Computed values

formula  space group  system  method  remark  electron affinity [eV]  measured
rhombohedral bismuth triiodide  -  nanosheet, 1-layer slab  HSE06  -  3.78  -
In3As2Sb  I-4m2  (100) surface, 8.8 Å film  r2SCAN  -  3.98  -
gamma-gallium selenide  R3m, #160  nanosheet, 2-layer stack  LDA  -  4.39  GaSe (phase not stated): electron affinity = 3.35 eV
monoclinic zinc metastannate (ZnSnO₃)  C2/m, #12  (100) surface plane, slab thickness = 12.6 Å  HSE06@PBE  -  5.35  -
Bi₃SbSe₃Te₃  -  nanosheet  RPBE  doubtful  4.66  -
zinc-blende GaN  F-43m  (110) surface, 9.7 Å film  vdW-DF-cx  -  4.45  GaN (P63mc): electron affinity = 4.1 eV (n-type)
ScSb₃STe₅  -  nanosheet  PBE  doubtful  3.99  -
rhombohedral rubidium hexafluoroarsenate (RbAsF₆)  R-3, #148  (11-20) surface plane, slab thickness = 7.6 Å  r2SCAN  -  3.36  -
rhombohedral ZnMgO₂ (11-20)  R3m, #160  slab thickness = 4.9 Å  r2SCAN  -  3.13  -
orthorhombic distrontium silicide (010)  -  slab thickness = 10.3 Å  PBEsol  -  2.51  -
GeSSe  -  nanosheet  revPBE  doubtful  5.80  -
hexagonal PbMgNa₂ (10-10)  P6₃/mmc, #194  slab thickness = 4.5 Å  PBE  -  2.50  -
trigonal SnPb₂SSe₂ (11-20)  P3m1, #156  slab thickness = 6.5 Å  PBE  -  3.89  -
orthorhombic cesium oxide (Cs₂O)  Pnnm, #58  (001) surface plane, slab thickness = 10.5 Å  r2SCAN+D3(BJ)-ATM  -  0.95  Cs2O (phase not stated): electron affinity = 0.6 eV (layer in Ag-O-Cs photocathode)
orthorhombic zinc metatitanate (ZnTiO₃)  Pna2₁, #33  (010) surface plane, slab thickness = 5.1 Å  HSE06  -  2.98  -
HT-clinoenstatite magnesium metasilicate (001)  -  slab thickness = 7.4 Å  PBEsol  -  2.84  -
rhombohedral Bi₂Te₂S  R-3m, #166  nanosheet, 3-layer stack  r2SCAN+D4  -  4.53  -
orthorhombic Al₂InP₃ (010)  Imm2, #44  slab thickness = 12.0 Å  HSE06@PBE  -  4.18  -
orthorhombic Y₂InSc₂N₅ (010)  Immm, #71  slab thickness = 4.7 Å  revTPSS  -  2.39  -
β-potassium bismuth sulfide (11-20)  -  slab thickness = 6.1 Å  LDA  -  3.71  -
InGa2AlP4  Cm  (010) surface, 4.0 Å film  PBE+D3(BJ)  -  3.68  -
rhombohedral sodium yttrium chloride (Na₃YCl₆)  R-3, #148  (11-20) surface plane, slab thickness = 14.1 Å  PBEsol  -  2.47  -
orthorhombic AlGa₄Sb₅ (100)  Imm2, #44  slab thickness = 4.3 Å  PBEsol+D3  -  3.89  -
CdHgSeTe  R3m  (11-20) surface, 4.5 Å film  r2SCAN  -  3.73  -
Y2ScInN4  Cm  (010) surface, 8.4 Å film  PBE  -  2.61  -
trigonal Zn₃MgO₄ (11-20)  P3m1, #156  slab thickness = 8.2 Å  r2SCAN+rVV10  -  3.86  -
cubic cuprous oxide (Cu₂O)  Pn-3m, #224  (111) surface plane, slab thickness = 9.8 Å  revPBE  -  4.02  Cu2O (cuprite, Pn-3m): electron affinity = 3.3 eV (approximate)
alpha-quartz silica (0001)  -  slab thickness = 5.4 Å  HSE06@PBE  -  4.19  SiO2 (amorphous): electron affinity = 0.9 eV (300 K, approximate)
orthorhombic hafnium oxide (HfO₂)  Pca2₁, #29  (100) surface plane, slab thickness = 10.5 Å  PBEsol  -  3.07  HfO2 (phase not stated): electron affinity = 2.7 eV
Al5P2As3  R3m  (11-20) surface, 4.0 Å film  vdW-DF2  -  3.52  -
rhombohedral zinc germanium nitride (ZnGeN₂)  R3m, #160  (11-20) surface plane, slab thickness = 9.7 Å  rSCAN  -  5.20  -
rhombohedral InBiSe₂Te  R3m, #160  nanosheet, 2-layer stack  HSE06  doubtful  4.90  -